Computed values

| compound | case | functional | remark | result |
|---|---|---|---|---|
| amorphous mixed oxide of indium, gallium and zinc in the atomic proportions 3:1:2 | O atom (bonded to 3 In and 1 Zn at 1.95 to 2.36 Å), no defects, quench #4 | LAK on r2SCAN geometries | such values missed their lab check; a learned potential made the glass | ¹⁷O NMR quadrupolar coupling parameter C_Q 3.15 MHz |
| amorphous mixed oxide of indium, gallium and zinc in the atomic proportions 3:2:1 | O atom (bonded to 2 In and 1 Ga; 3.34 Å from the defect) at interstitial H (charge -1; as a hydroxyl; nearest metals Zn at 2.3 Å, Ga at 2.5 Å, In at 2.7 Å, In at 2.7 Å and In at 2.7 Å) | HSE06 on r2SCAN geometries | such values missed their lab check; a learned potential made the glass; it may ionize in a larger cell; metals trap two of the electrons, and in HSE06 such forms are almost never as stable as charge +1; includes a lasting rearrangement of the glass | ¹⁷O NMR quadrupolar coupling parameter C_Q 5.62 MHz |
| amorphous In-Ga oxide (In:Ga = 1:2) | O atom (bonded to 1 In and 3 Ga at 1.87 to 2.29 Å), defect-free, quenched sample 1 | LAK on r2SCAN geometries | such values missed their lab check; a learned potential made the glass | ¹⁷O NMR quadrupolar coupling parameter C_Q -2.72 MHz |
| amorphous Ga-Zn oxide (Ga:Zn = 1:5) | O atom (neighbours Zn at 1.83 Å (which has 3 O), Zn at 1.89 Å (5 O), Zn at 1.94 Å (4 O); 3.22 Å from the defect) at an O vacancy (charge +2; the missing O was bonded to 4 Zn; nearest metals Zn at 2.3 Å, Zn at 2.7 Å, Zn at 2.8 Å, Zn at 3.4 Å and Zn at 3.7 Å) | DFT-r2SCAN | such values missed their lab check; a learned potential made the glass | ¹⁷O NMR quadrupolar coupling parameter C_Q 3.60 MHz; EFG asymmetry parameter η 0.63 |